{"formula": "single hydrogen atom at an oxygen vacancy site in a-InGaZnO₄", "case": "average, 4 sites, each with 3 In + 1 Zn around it", "xc": "DFT-HSE06", "remark": "a learned potential made the glass; not checked against measurements; the RPA puts such levels lower in energy; leaves out sites that trap nothing; some of its traps are shallow in r2SCAN, and may ionise in a larger cell", "transition level below conduction band (+1/-1) [eV]": -0.64, "transition level below conduction band (+1/-1, after any downhill hop at each charge) [eV]": -0.80}